Formula  Symmetry  Method  Result
NiPt2Zr3Si3  Imm2  PET-OMat-S (machine-learned potential)  frequency of the lowest Γ-point optical mode (negative values denote imaginary frequencies) 95.30 1/cm
Ag5Ta  C2/m  PBEsol  frequency of the lowest Γ-point optical mode (negative values denote imaginary frequencies) 71.45 1/cm
Sn6Ge3Si5  R3m  PET-OMAD-S (machine-learned potential)  frequency of the lowest Γ-point optical mode (negative values denote imaginary frequencies) 26.88 1/cm
AgFeTaO6  P312  MACE-MPA-0 (machine-learned potential)  frequency of the lowest Γ-point optical mode (negative values denote imaginary frequencies) 79.06 1/cm
CdPb4Te5  I4/mmm  MACE-MPA-0 (machine-learned potential)  frequency of the lowest Γ-point optical mode (negative values denote imaginary frequencies) -51.25 1/cm
SrMnHgGa2  P4/mmm  SevenNet-0 (machine-learned potential)  frequency of the lowest Γ-point optical mode (negative values denote imaginary frequencies) -46.05 1/cm
CoFe3Gd4Si4  I-42m  PET-OMat-S (machine-learned potential)  frequency of the lowest Γ-point optical mode (negative values denote imaginary frequencies) 82.29 1/cm
CrFe3  P-6m2  BLYP  frequency of the lowest Γ-point optical mode (negative values denote imaginary frequencies) 106.3 1/cm
PtSnTe4  Imma  PET-OMat-S (machine-learned potential)  frequency of the lowest Γ-point optical mode (negative values denote imaginary frequencies) 42.53 1/cm
ZnGa2SnN4  Pm  PET-OMAD-S (machine-learned potential)  frequency of the lowest Γ-point optical mode (negative values denote imaginary frequencies) 99.55 1/cm
NiV8  I4/mmm  MACE-MPA-0 (machine-learned potential)  frequency of the lowest Γ-point optical mode (negative values denote imaginary frequencies) 118.0 1/cm
NaLi2AcP2  P-3m1  PET-OMat-S (machine-learned potential)  frequency of the lowest Γ-point optical mode (negative values denote imaginary frequencies) 97.04 1/cm
KNbS2  P-6m2  PBEsol  frequency of the lowest Γ-point optical mode (negative values denote imaginary frequencies) 116.5 1/cm; orientationally averaged electronic relative permittivity εr,∞ 10.48; direction-averaged n(0) 3.237
FeIrScB2  I-4m2  MACE-MPA-0 (machine-learned potential)  frequency of the lowest Γ-point optical mode (negative values denote imaginary frequencies) 133.7 1/cm
Ni5CoFe2  Pmmm  MEAM (force field)  frequency of the lowest Γ-point optical mode (negative values denote imaginary frequencies) 148.5 1/cm
Ti3Hf3CN2  P31m  PBEsol  frequency of the lowest Γ-point optical mode (negative values denote imaginary frequencies) 110.0 1/cm